First-principles data

formula, symmetry, theory, result
IrSCl, Pmmn, r²SCAN+rVV10, ρ_calc 7.28 g cm⁻³; formation energy with respect to competing phases 17 meV atom⁻¹; cohesive energy (E_coh) 4.61 eV/atom
delta-AuSn, P63/mmc, linear response in PBEsol, total EPC strength 0.49